Calculated properties

| crystal | space group | system | theory | remark | result |
|---|---|---|---|---|---|
| NbSe2 | No. 194 | - | optB86b-vdW | - | density of states within about 0.4 eV of the Fermi level 0.632 states/eV per atom |
| Mg7Au | Fm-3m | Pb substituting for Mg (next to 12 Mg), 1 in 56 | PBEsol | doubtful | density of states within about 0.4 eV of the Fermi level 0.466 states/eV per atom |
| HfVS2Te2 | - | free-standing 2D crystal | PBEsol | - | density of states within about 0.4 eV of the Fermi level 0.619 states/eV per atom; spin polarisation near the Fermi level 51.58 %; largest spin moment on one atom 1.089 μB |
| CaNb6Sn6 | No. 191 | - | rVV10 | - | density of states within about 0.4 eV of the Fermi level 0.529 states/eV per atom |
| TiCo2Ni3Al4 | No. 99 | aluminum-site lead (site 3 of 4), 1 in every 16 substituted | LDA | - | density of states within about 0.4 eV of the Fermi level 0.695 states/eV per atom |
| orthorhombic LaTiO3 | Pnma | Sn substituting for Ti, 1 in 8 | HSE06 | doubtful: the cells may be in different spin or electronic states, so their differences needn't come from the stated change | density of states within about 0.4 eV of the Fermi level 0.309 states/eV per atom |
| TiSnS2Se2 | No. 8 | sulfur-site phosphorus (site 3 of 3), 1 in every 12 substituted | HISS | - | density of states within about 0.4 eV of the Fermi level 0.195 states/eV per atom |
| LaCuO3 | No. 167 | - | OFR2 | - | density of states within about 0.4 eV of the Fermi level 0.250 states/eV per atom |
| HfZrCN | No. 119 | - | optB88-vdW | - | density of states within about 0.4 eV of the Fermi level 0.244 states/eV per atom |
| LuPd2Si | No. 62 | - | r²SCAN | - | density of states within about 0.4 eV of the Fermi level 0.355 states/eV per atom |
| Sc4AsSb2Bi | No. 10 | neutral antisite arsenic on the bismuth sublattice, supercell of 32 atoms | HSE06 | - | density of states within about 0.4 eV of the Fermi level 0.122 states/eV per atom |
| SnPt4Se10 | No. 164 | neutral selenium monovacancy (site 4 of 5), supercell of 45 atoms | HSE06+D3(BJ) | - | density of states within about 0.4 eV of the Fermi level 0.142 states/eV per atom |
| CoSn2 | No. 140 | cobalt-site rhodium, 1 in every 8 substituted | v2-sregTM | - | density of states within about 0.4 eV of the Fermi level 0.505 states/eV per atom |
| Sc2CuAl | No. 123 | scandium-site zirconium, x_Zr = 12.5% | r²SCAN | - | density of states within about 0.4 eV of the Fermi level 0.668 states/eV per atom |
| Sc2Cu10Ga13Si | Cm | - | r2SCAN+D3(BJ)-ATM+SOC | - | density of states within about 0.4 eV of the Fermi level 0.247 states/eV per atom |
| Au6GeBi2 | No. 147 | - | PBEsol | - | density of states within about 0.4 eV of the Fermi level 0.318 states/eV per atom |
| Zr3Pd12In | P4/mmm | Au substituting for Pd (site 3 of 5), 1 in 24 | PBEsol | - | density of states within about 0.4 eV of the Fermi level 0.121 states/eV per atom |
| V6PtGa | No. 200 | - | HSE06 | - | density of states within about 0.4 eV of the Fermi level 0.697 states/eV per atom |
| Zr4WZn3 | No. 123 | - | r²SCAN | - | density of states within about 0.4 eV of the Fermi level 0.675 states/eV per atom |
| FeCo3PtNi3 | No. 166 | - | HSE12 | - | density of states within about 0.4 eV of the Fermi level 0.250 states/eV per atom; spin polarisation near the Fermi level -40.01 %; largest spin moment on one atom 3.404 μB |
| Sc2VAlO6 | No. 146 | aluminum-site silicon, 1 in every 4 substituted | PBEsol | - | density of states within about 0.4 eV of the Fermi level 0.341 states/eV per atom; spin polarisation near the Fermi level 99.98 %; net spin moment of the cell 9 μB; largest spin moment on one atom 1.642 μB |
| NbPd6Cu | No. 123 | neutral antisite copper on the palladium sublattice (next to 4 Cu and 8 Pd), supercell of 32 atoms | HSE06 | - | density of states within about 0.4 eV of the Fermi level 0.425 states/eV per atom |
| SnGe11 | No. 146 | - | HSE03 | - | density of states within about 0.4 eV of the Fermi level 0.024 states/eV per atom |
| SrLa4Mg | P4/mmm | - | r2SCAN+SOC | - | density of states within about 0.4 eV of the Fermi level 1.302 states/eV per atom |
| Ba2MgPd4In3 | No. 115 | - | r²SCAN | - | density of states within about 0.4 eV of the Fermi level 0.504 states/eV per atom |
| Ba5Bi2P | No. 2 | phosphorus-site selenium, 1 in every 4 substituted | HSE06 | - | density of states within about 0.4 eV of the Fermi level 0.539 states/eV per atom |
| Hf8CN5 | No. 1 | nitrogen-site phosphorus (site 4 of 5), 1 in every 10 substituted | r2SCAN+rVV10 | - | density of states within about 0.4 eV of the Fermi level 0.450 states/eV per atom |
| Cr3Si-type Nb3Si | - | silicon-site gallium, 1 in every 8 substituted | OFR2 | - | density of states within about 0.4 eV of the Fermi level 1.069 states/eV per atom |
| Mg2Pd9Au | No. 123 | - | LDA | - | density of states within about 0.4 eV of the Fermi level 0.874 states/eV per atom |
| Zr10Ga3Bi3 | No. 189 | zirconium-site tantalum (next to 3 Bi, 3 Ga and 2 Zr), x_Ta = 5% | PBEsol | - | density of states within about 0.4 eV of the Fermi level 0.651 states/eV per atom |
| YRh4CuGa2 | No. 123 | - | vdW-DF3-opt2 | - | density of states within about 0.4 eV of the Fermi level 0.516 states/eV per atom |
| Sc8As3Te3Se | No. 166 | neutral tellurium monovacancy, supercell of 30 atoms | HSE06 | - | density of states within about 0.4 eV of the Fermi level 0.439 states/eV per atom |